Calculated properties

crystal  space group  system  functional  calculated band gap [eV]
Cd4SnSe5  #139  -1% uniaxial strain along [110]  hybrid DFT (HSE06)  0.00